Formula & Symmetry & Case & Functional & Remark & Specific surface energy [J m⁻²] \\
\hline
(010)-oriented Cs2NaGaOS2 surface & P21/c & - & DFT-r2SCAN & - & 0.26 \\
MgHgSi & F-43m & (331) surface & DFT-r2SCAN & - & 0.62 \\
YHfONTe & P-3m1 & (01-12) surface & DFT-r2SCAN & - & 0.55 \\
(131)-oriented CsHgScTe3 surface & Cmcm & - & DFT-r2SCAN & - & 0.25 \\
(103)-oriented HfTa2N surface & Immm & - & r²SCAN+rVV10 & - & 2.43 \\
GaAlTiO5 & Amm2 & (304) surface & DFT-r2SCAN & - & 1.21 \\
(211)-oriented TiPdSn surface & P-4m2 & - & DFT-PBEsol & may be polar & 1.64 \\
(100)-oriented Si2TeS3 surface & C2 & - & r²SCAN+rVV10 & may be polar & 0.71 \\